Computed values

Calculations on SnSi4 in I-4m2 (-2% biaxial strain in the (001) plane) with HSE yield a computed energy band gap of 0.7 eV.
With r²SCAN, we obtain for Ti4ZnCd in Pmmn a computed energy band gap of 0.0 eV.
Calculations on CsGaTe2 in Ama2 with r2SCANh yield a computed energy band gap of 2.3 eV.
Calculations on C6H8O4 in P1 (at 2 GPa) with PBEsol+D3(BJ) yield a computed energy band gap of 2.9 eV.